Simulation summary

1. rhombohedral Sc$_2$CSb in #166: r2SCAN meta-GGA total magnetic moment per atom 0.00 Bohr magnetons per atom
2. cubic ZrRu$_2$Ge in #225: r2SCAN meta-GGA total magnetic moment per atom 0.00 Bohr magnetons per atom